Simulation summary

* Cu4TeSeS6 (space group P1): PBEsol (remark: doubtful: it relaxed to a cell whose proportions differ from the given one's by over 8%) energy of formation -0.10 eV/atom